Si(111), with one H on each top Si atom, then modified (added HCl: 1.7 per nm²), recoil ejection of Cl from the surface, kick along the outward normal to the Cl atom, which has 1 Cl-Si bond to the surface and lies 0.26 Å below the highest atom, 1.15 nm² cell at 0 K by r2SCAN meta-GGA (remark: this method missed its lab check on differences between elements' cohesive energies) -> frozen-atom removal energy (to take neutral Cl far away with every atom frozen) 4.16 eV